La2Ni (space group C2/m), (110) face, d_slab = 14.0 Å; r2SCAN (remark: doubtful: the cells may differ in a second way, such as a distortion that only some of them made, so their differences needn't come from the stated change); electron work function: 2.75 eV
Zr2Ta2Se7S (space group P3m1), far pair; PET-OMAD-S (machine-learned potential) (remark: doubtful: it includes the strain energy of another functional's geometry); pair binding energy (negative = bound): -0.097 eV